DFT results

w-aluminum nitride, Ge_N, on 1 of 24 sublattice sites; DFT (r2SCAN); net spin moment of the cell 1 μB; largest spin moment on one atom 0.177 μB
Na3TlI4 (space group Cmmm), Te substituting for I (next to 5 Na and 1 Tl), 12.5% Te; LDA+SOC (remark: doubtful: the moment doesn't fit the electron count, so bands are partly filled on this k-mesh); net spin moment of the cell 0.573 μB; largest spin moment on one atom 0.143 μB; largest orbital moment on one atom, in size 0.025 μB
Cd6STe5 (space group P3m1), As substituting for Te (site 1 of 5), 1 in 15; DFT (r2SCAN) (remark: doubtful: the moment doesn't fit the electron count, so bands are partly filled on this k-mesh); net spin moment of the cell 0.511 μB; largest spin moment on one atom 0.084 μB
sodium hydrogen difluoride (NaHF2) (space group Pnnm, No. 58), Cd_Na, on 1 of 8 sublattice sites; AM05; net spin moment of the cell 1 μB; largest spin moment on one atom 0.579 μB
Ba2LaCo2TaO8 (space group P4/mmm), neutral La-on-Ba antisite, 28-atom cell; hybrid DFT (HSE06); net spin moment of the cell 11.22 μB; largest spin moment on one atom 2.588 μB
AgZn2GaSe4 (space group Pm, No. 6), Ge_Ga, on 1 of 4 sublattice sites; DFT (LDA) (remark: doubtful: the moment doesn't fit the electron count, so bands are partly filled on this k-mesh); net spin moment of the cell 0.782 μB; largest spin moment on one atom 0.131 μB
scheelite-type yttrium orthovanadate (space group I4_1/a, No. 88), Cu_V, on 1 of 4 sublattice sites; DFT (PBEsol); net spin moment of the cell 3.999 μB; largest spin moment on one atom 0.986 μB
Zn3Mo2O9 (space group P21/m), H substituting for O (site 7 of 7), 1 in 18; r²SCAN+rVV10; net spin moment of the cell 1 μB
langasite-type Sr3Fe3Si2NbO14, Al_Si, on 1 of 6 sublattice sites; BEEF-vdW (remark: not the ground state); net spin moment of the cell 44 μB; largest spin moment on one atom 3.895 μB
Zn3MoN4 (space group Pmn21), C substituting for N (site 2 of 3), 1 in 16; DFT (PBEsol); net spin moment of the cell 0.988 μB; largest spin moment on one atom 0.191 μB
manganese tetraborate (MnB4O7) (space group Cmcm, No. 63), Sn_B (site 1 of 2), on 1 of 16 sublattice sites; DFT (PBEsol); net spin moment of the cell 19 μB; largest spin moment on one atom 4.476 μB
BaSbH (space group P1, No. 1), Ge_Sb (7-fold site), on 1 of 12 sublattice sites; N12 (remark: doubtful); net spin moment of the cell 0.497 μB; largest spin moment on one atom 0.097 μB
RbSbS2 (space group P-1, No. 2), Bi_S (site 1 of 4), on 1 of 16 sublattice sites; r²SCAN+D3(BJ)-ATM; net spin moment of the cell 1 μB; largest spin moment on one atom 0.448 μB
Ga4Al4P7As (space group R3m, No. 160), Si_Al (site 4 of 4), on 1 of 12 sublattice sites; DFT (PBEsol) (remark: doubtful); net spin moment of the cell 0.263 μB; largest spin moment on one atom 0.027 μB
Zr3S4Se2 (space group P-3m1, No. 164), Zr-site vanadium (next to 6 S), with 16.7% vanadium; r²SCAN+D3(BJ); net spin moment of the cell 1 μB; largest spin moment on one atom 1.531 μB
α-PbO2-type GeO2 (space group Pbcn), Li substituting for Ge, 1 in 8; DFT (r2SCAN); net spin moment of the cell 3 μB; largest spin moment on one atom 0.571 μB
chalcopyrite zinc silicon arsenide (space group I-42d, No. 122), Ge_Zn, with 6.25% germanium; mBEEF; net spin moment of the cell 0.000 μB; largest spin moment on one atom 0.000 μB
gadolinium titanate pyrochlore, Sr_Gd, on 1 of 8 sublattice sites; DFT (PBEsol); net spin moment of the cell 48 μB; largest spin moment on one atom 6.818 μB
Cs4FeO3 (space group P-1, No. 2), Al_Fe, on 1 of 4 sublattice sites; DFT (r2SCAN) (remark: doubtful: two programs disagree under PBEsol); net spin moment of the cell 13 μB
wadsleyite-type zinc silicate, Cu_Si, on 1 of 4 sublattice sites; PBEsol+U; net spin moment of the cell 3.001 μB; largest spin moment on one atom 0.860 μB
ScBi3S6 (space group R-3, No. 148), P_S (site 2 of 2), on 1 of 24 sublattice sites; DFT (PBEsol); net spin moment of the cell 1 μB; largest spin moment on one atom 0.301 μB
BaH2SiP4O14 (space group P-1, No. 2), N_O (site 5 of 7), with 7.14% nitrogen; DFT (LDA); net spin moment of the cell 1 μB; largest spin moment on one atom 0.534 μB
Fr2CdSe2 (space group Ibam), neutral H interstitial, 30-atom cell; DFT (PBEsol); net spin moment of the cell 1 μB; largest spin moment on one atom 0.616 μB
3R-cuprous aluminate, Sb_Cu, on 1 of 13 sublattice sites; vdW-DF-cx; net spin moment of the cell 1.999 μB; largest spin moment on one atom 0.326 μB
Ca4NiO6 (space group R-3c), Sc substituting for Ca (8-fold site), 12.5% Sc; WC; net spin moment of the cell 1 μB; largest spin moment on one atom 0.701 μB
durangite (NaAlAsO4F), V_F^×, 32-atom supercell; DFT (PBEsol) (remark: doubtful); net spin moment of the cell 0.332 μB; largest spin moment on one atom 0.019 μB
In2Ga2Al3N7 (space group R3m, No. 160), Si_Al (site 2 of 3), with 16.7% silicon; DFT (LDA) (remark: doubtful); net spin moment of the cell 0.000 μB; largest spin moment on one atom 0.000 μB
InAl2As2Sb (space group P3m1, No. 156), Zn_In (next to 1 As and 3 Sb), on 1 of 8 sublattice sites; DFT (LDA) (remark: doubtful: the moment doesn't fit the electron count, so bands are partly filled on this k-mesh); net spin moment of the cell 0.593 μB; largest spin moment on one atom 0.078 μB
tetragonal BaTiO3 (space group P4mm), Mg substituting for Ti, 25% Mg; hybrid DFT (HSE06) (remark: doubtful); net spin moment of the cell 0.250 μB; largest spin moment on one atom 0.093 μB
CaNi8 (space group I4/mmm, No. 139), O_i^×, 27-atom supercell; HSE03; net spin moment of the cell 17.64 μB; largest spin moment on one atom 0.992 μB
In2TiO5 (space group Cmcm), neutral In vacancy, 48-atom cell; DFT (r2SCAN); net spin moment of the cell 3 μB; largest spin moment on one atom 0.662 μB
sodium peroxide (NaO) (space group P6_3/mmc, No. 194), V_Na^× (site 2 of 2), 32-atom supercell; r²SCAN+D3(BJ); net spin moment of the cell 1 μB; largest spin moment on one atom 0.131 μB